Calculated properties

Compound  Functional  Hole barrier from the film into the substrate [eV]  Electron barrier from the substrate into the film [eV]
MnO(100) [Fm-3m]/RbO(001) [Immm]  r²SCAN+rVV10 with HSE06 band edges  -2.08  -2.57